Calculated properties

CH3CH2OH* decomposition to CH3CH2O* and H* on the (0001) face of ruthenium carrying 2.5 acetylacetonate groups per square nanometer, 1.59 nm² cell, acac: acetylacetonate
functional: harmonic transition-state theory on rev-vdW-DF2
remark: this method missed its lab check on clean surfaces' barriers; the barrier may be too high, as the path starts above the reactants' lowest state
log10 of the rate constant of the forward reaction in s⁻¹ at 200 °C: 5.6
log10 of the rate constant of the forward reaction in s⁻¹ at 300 °C: 7.0
log10 of the rate constant of the forward reaction in s⁻¹ at 400 °C: 8.0

gas-phase dissociative electron attachment e⁻ + AsH(NEt2)2 → As(NEt2)2⁻ + H
functional: ωB97M-V//ωB97X-D3(BJ)
remark: not checked against measurements
thermochemical threshold at 0 K: 1.93 eV